Crystal; Symmetry; System; Functional; Remark; Result
GeIrNi; P63/mmc; -; r2SCAN+rVV10; -; density of electronic states g(E) within roughly 0.2 eV on either side of the Fermi level 0.515 states/eV per atom
CdH6Li2Sr; P4/mmm; -; DFT (PBEsol); -; density of electronic states g(E) within roughly 0.2 eV on either side of the Fermi level 0.095 states/eV per atom
CdCu2O4Si; P-3m1; -; DFT (PBE); -; "density of electronic states g(E) within roughly 0.2 eV on either side of the Fermi level 0.371 states/eV per atom; spin polarization ratio near the Fermi energy -38.26 %; largest atomic spin magnetic moment 0.154 μB"
ZnGePAs; P3m1; on the lattice of ZnPbPAs; PBE+D3; -; density of electronic states g(E) within roughly 0.2 eV on either side of the Fermi level 0.088 states/eV per atom
HfN4V3; Pm-3m; -; WC; -; density of electronic states g(E) within roughly 0.2 eV on either side of the Fermi level 0.823 states/eV per atom
S4TaW; -; ultrathin sheet, +0.75% uniaxial strain in its plane, at right angles to a shortest lattice vector; DFT (PBE); -; "density of electronic states g(E) within roughly 0.2 eV on either side of the Fermi level 0.404 states/eV per atom; E(ε) − E(0) 0.618 meV/atom; uniaxial membrane stress (negative in compression) 0.925 N/m"
Hg3Bi2; P-3m1; on the lattice of Au3Bi2; DFT (PBEsol); -; density of electronic states g(E) within roughly 0.2 eV on either side of the Fermi level 0.407 states/eV per atom
RuBC; P63mc; -; optB86b-vdW; -; density of electronic states g(E) within roughly 0.2 eV on either side of the Fermi level 0.582 states/eV per atom
SeSnTeZn; R3m; -; DFT-LDA; -; density of electronic states g(E) within roughly 0.2 eV on either side of the Fermi level 0.096 states/eV per atom
KNdTe2; R-3m; -; DFT (PBE); -; "density of electronic states g(E) within roughly 0.2 eV on either side of the Fermi level 1.266 states/eV per atom; average Fermi velocity 0.858 10⁵ m/s; spin polarization ratio near the Fermi energy 99.83 %; largest atomic spin magnetic moment 3.207 μB"
fluorite-type NiSi2; -; +1.2% uniaxial strain along [001]; LAK; -; "density of electronic states g(E) within roughly 0.2 eV on either side of the Fermi level 0.271 states/eV per atom; average Fermi velocity 6.643 10⁵ m/s; E(ε) − E(0) 0.521 meV/atom; uniaxial tensile stress (negative in compression) 0.994 GPa"
MnTe; P63/mmc; at 1 GPa; DFT (PBEsol); doubtful; density of electronic states g(E) within roughly 0.2 eV on either side of the Fermi level 0.409 states/eV per atom